Calculated properties

[r2SCAN] GaAs [F-43m], ordered alloy with Mn on 1 of 8 Ga sites, neutral Ga7MnAs8 cell of symmetry F-43m, in tension along [111], other stresses relaxed: relative change in volume ΔV/V_0 under 15% tensile strain = 10.0 %, relative change in volume ΔV/V_0 under 16.6% tensile strain = 11.4 %, relative change in volume ΔV/V_0 under 17.5% tensile strain = 12.3 %, relative change in volume ΔV/V_0 under 18.8% tensile strain = 13.5 %, relative change in volume ΔV/V_0 under 20% tensile strain = 14.9 %
[r²SCAN+rVV10] GaS [P63/mmc], β-GaS-type structure, in tension along [0001], other stresses relaxed (remark: the structure may change to another form before the highest stress): relative change in volume ΔV/V_0 under 10% tensile strain = 9.5 %, relative change in volume ΔV/V_0 under 12.5% tensile strain = 12.0 %